DFT results

Task: estimate the r2SCAN+rVV10 result for imidazole adsorbed on amorphous SiO2 with 4.1 OH per nm² (1.45 nm² cell) (remark: one patch of a glass that a learned potential made; the slab has a lower form).
Answer: minimum N(molecule)–H(surface) distance 1.60 Å and net Bader charge of the adsorbed molecule 0.09 e

Task: estimate the r2SCAN+rVV10 result for bis(dimethylamino)dimethylsilane adsorbed on amorphous Ta₂O₅ with 4.7 OH/nm² (slab cell with a surface area of 1.27 nm²) (remark: one patch of a glass that a learned potential made; the slab has a lower form).
Answer: minimum N(molecule)–H(surface) distance 1.47 Å, maximum Si-N bond elongation upon adsorption 4 % and net Bader charge of the adsorbed molecule 0.20 e